Simulation summary

r²SCAN+rVV10 run on polar orthorhombic HfO2 (space group 29) with cation-site Co at 3.12% and compensating O vacancies on 1.56% of the O sublattice, relaxed lattice parameters and positions (zero stress), one Hf31CoO63 SQS, no configurational averaging finished: effective coordination number around Co = 5.6, mean bond length at Co sites = 2.114 Å, effective coordination number around Hf = 6.7, mean bond length at Hf sites = 2.128 Å, effective coordination number around O = 3.4, mean bond length at O sites = 2.127 Å